DFT results

K2CdC2O6 (space group R-3m, #166) | the Bethe-Salpeter equation for an X-ray absorption spectrum (on r²SCAN's bands) | C K-edge XANES first-peak cross section (BSE) 8.50 Mb
AuCN (space group P6mm) | the Bethe-Salpeter equation for an X-ray absorption spectrum (on r²SCAN's bands) | C K-edge XANES first-peak cross section (BSE) 9.70 Mb
ZnCN2 (space group I-42d, #122) | the Bethe-Salpeter equation for an X-ray absorption spectrum (on r²SCAN's bands) | C K-edge XANES first-peak cross section (BSE) 13.9 Mb
Al2C3N6 (space group R-3c, #167) | the Bethe-Salpeter equation for an X-ray absorption spectrum (on r²SCAN's bands) | C K-edge XANES first-peak cross section (BSE) 8.00 Mb
RbSrCO3F (space group P-6m2, #187) | the Bethe-Salpeter equation for an X-ray absorption spectrum (on r²SCAN's bands) | C K-edge XANES first-peak cross section (BSE) 8.90 Mb
MgSnC2O6 (space group R-3, #148) | the Bethe-Salpeter equation for an X-ray absorption spectrum (on r²SCAN's bands) | C K-edge XANES first-peak cross section (BSE) 8.70 Mb
Hf2CN4 (space group P-3m1, #164) | the Bethe-Salpeter equation for an X-ray absorption spectrum (on r²SCAN's bands) | C K-edge XANES first-peak cross section (BSE) 13.5 Mb
Bi2O6C4 (space group C2/m, #12) | the Bethe-Salpeter equation for an X-ray absorption spectrum (on r²SCAN's bands) | C K-edge XANES first-peak cross section (BSE) 5.70 Mb